Computed values

## Ca₂ZrBiO₆ (P2₁/c)
GGA-PBEsol results
ρ: 5.845 g cm⁻³
mean nearest-neighbour distance: 2.149 angstrom
lattice parameter a: 5.644 angstrom
b-axis length: 5.885 angstrom
c-axis length: 9.910 angstrom
conventional unit cell angle β: 124.7 °

## Ga₄AlB₃Sb₈ (Pmm2)
r²SCAN results
ρ: 5.514 g cm⁻³
mean nearest-neighbour distance: 2.474 angstrom
lattice parameter a: 4.090 angstrom
b-axis length: 8.212 angstrom
c-axis length: 11.77 angstrom
average first-shell bond length around the Sb site: 2.515 angstrom

## OsTlI₆ (R3̄m)
GGA-PBEsol results
ρ: 5.372 g cm⁻³
mean nearest-neighbour distance: 2.716 angstrom
lattice parameter a: 12.70 angstrom
c-axis length: 7.674 angstrom
average first-shell bond length around the I site: 2.661 angstrom

## Ni₃Si (Fm3̄m)
GGA-PBEsol results
ρ: 8.111 g cm⁻³
mean nearest-neighbour distance: 2.386 angstrom
lattice parameter a: 5.509 angstrom
mean distance between the nickel site and the 8 closest atoms: 2.386 angstrom
observed: Ni3Si (Pm-3m): density 7.857 g/cm³ (X-ray)